DFT results

Within DFT (PBEsol), K2CuAuCl6 (space group #139) (remark: doubtful: the result may have an error that comes from the set-up or the analysis) is found to have a 589 nm reflectivity of 22.83 %.
C13H11Br2N2Sb (space group #8) (+0.8% biaxial strain parallel to (001)) was studied in r2SCAN meta-GGA, where its maximum first-shell bond length around bromine equals 2.992 Å.
Within PET-OMat-S (machine-learned potential), Co3Pt2 (space group #164) is found to have an E_f of 0.05 eV per atom.
Within PET-OMat-S (machine-learned potential), WCrNi (space group #74) is found to have a Voigt–Reuss–Hill shear modulus of 109.0 GPa, a modulus of elasticity (Hill average) of 285.8 GPa, a polycrystalline Poisson's ratio ν (Hill average) of 0.310, a longitudinal wave velocity of the polycrystalline aggregate of 5.545 km s⁻¹, a polycrystalline transverse sound velocity of 2.907 km s⁻¹ and a Debye temperature from elastic constants of 415.6 K.
Within PBEsol0, Tl4F3Br (space group #47) is found to have a computed band gap of 3.06 eV.
Within HSE06 hybrid DFT, Ti2Cr2CN3 (space group #35) (+1.5% uniaxial deformation along [001], cell otherwise fixed) is found to have a total magnetic moment per atom of 0.00 Bohr magnetons per atom.
V2TiReS8 (space group #25) was studied in optB86b-vdW (remark: doubtful: it includes the strain energy of another functional's geometry), where its E_f equals -1.06 eV per atom.
Within HSE06 hybrid DFT, LiLuNiPb (space group #216) is found to have an average volume per atom of 17.4 Å^3/atom.